Computed values

| formula | system | method | remark | result |
|---|---|---|---|---|
| clean cation-polar (A) GaAs(111)-2×2 surface | reaction P2(g) → P2* (adsorption of a growth species), surface supercell of 1.66 nm² | RPBE//r2SCAN+rVV10 | not checked against measurements | adsorption energy (negative if bound) -0.18 eV |
| bilayer of BiTeCl (Te-Bi-Cl from the bottom) sliding from AbC AcB to AbC BaC stacking | stacking listed bottom to top, anions in uppercase | optB86b-vdW | not checked against measurements; sensitive to the choice of valence shells | interlayer binding energy (in AbC BaC stacking) 16.64 meV/Å²; sliding barrier (out of AbC BaC stacking) 24.43 meV per unit cell; sliding barrier per area (out of AbC BaC stacking) 1.572 meV/Å²; sliding barrier (out of AbC AcB stacking) 18.55 meV per unit cell; peak interlayer shear stress (out of AbC BaC stacking) 320 MPa |